Simulation summary

When Si–O bond cleavage in Si(OH)3-OAl(OH)2(H2O) (aluminum silicate cluster model) by H3PO4 in aqueous solution (3 extra explicit H2O, [etchant] = 1 M, associative pathway) is calculated with ωB97M-V/SMD//B3LYP-D4 (remark: this method missed its lab check; the metal has fewer neighbors than in many solids, so may react far more easily than its film; the metal may hold too few waters; forms with a further bridge, which can be much lower, were left out), the overall free-energy barrier ΔG‡ (25 °C, largest climb from the reactants or any earlier minimum) is 58.0 kJ mol⁻¹ and the common logarithm of the transition-state theory (TST) rate per bond per second in 1 molar etchant at 25 °C is 2.6.
When gaseous Ta (name: tantalum atom) is calculated with ωB97M-V//ωB97X-D3(BJ) (remark: not checked against measurements; an atom's spin-orbit lowering may be too small), the ionization energy (adiabatic) is 7.71 eV.
When R3m-structured InGaZnO4 with 7.7×10²⁰ Sb atoms per cubic centimeter in place of 6.25% of its In atoms (crystalline, Ga and Zn in distinct layers, ordered neutral dopants, lattice constants fixed at pristine r2SCAN values, SOC neglected) is calculated with LAK on r2SCAN geometries (remark: not checked against measurements), the doping-induced valence band edge shift (aligned at the host cores) is -0.006 eV, the retained spectral weight at the valence band maximum (VBM) is 99 % and the fraction of the valence band edge state on antimony is 0.0 %.
When (111) cleavage with Ni replacing Cu atoms at the fracture plane in cubic Cu (No. 225) (Ni areal density 4.52 nm⁻², i.e. 1 per 4 in-plane primitive cells, uncharged cell, interlayer spacing 2.06 Å at the cut) is calculated with r2SCAN+rVV10 on r2SCAN geometries (remark: not checked against measurements), the relaxed work of separation W_sep (both surfaces combined) is 3.92 J/m2.
We ran rev-vdW-DF2 on an ordered monolayer of the thiol C4H10S (R-SH → RS* + ½ H2, R = butyl) on pristine (111) facet of Au (molecular coverage 5.49 nm⁻², 2 per periodic cell) (remark: without the metal adatoms that real thiolates bind; without the herringbone reconstruction) and found that its n(gauche) for the tail bonds is 0 per cell, its mean molecule–substrate bond count is 1.5 per molecule and its mean bond length between adsorbate S and surface Au is 2.44 angstrom.
When the reaction H2* + F* → HF* + H* on Mo(110) precovered with 8.0 O per nm² (cell cross-section 1.12 nm^2) is calculated with r2SCAN+rVV10//rev-vdW-DF2 (remark: the same calculation in rev-vdW-DF2 missed its lab check on clean surfaces' barriers; it binds differently on the clean surface; the clean surface's value is doubtful), the transition-state destabilization relative to the clean surface, both energies referenced to the gas (positive = less stable) is 0.66 eV.
When Cr on Sc's site in cubic Sc2O3 (Ia-3) (on the 8a site with 6 O neighbours at a mean 2.12 Å) is calculated with HSE, the r_min(Cr–O), charge state q = +2 is 1.80 angstrom, the off-center displacement of Cr (charge state +2) is 0.02 angstrom, the r_min(Cr–O), charge state q = +1 is 1.91 angstrom, the off-center displacement of Cr (charge state +1) is 0.00 angstrom, the r_min(Cr–O), charge state q = 0 is 2.04 angstrom and the off-center displacement of Cr (charge state 0) is 0.00 angstrom.
When the etch step *PtCl2 + *Cl → PtCl3(g) (the Pt is an adatom, and takes Cl from the terrace) on Cl-covered Pt(111) (5.6 Cl atoms per nm² on the terrace) (1.07 nm^2 surface supercell) is calculated with RPBE//r2SCAN+rVV10 (remark: not checked against measurements; its electronic state is in doubt; the open-shell product is less sure), the reaction energy to the separated products is 1.45 eV, the desorption energy of the product molecule is 1.80 eV and the desorption energy of the gaseous product relative to its most stable adsorbed state found is 1.99 eV.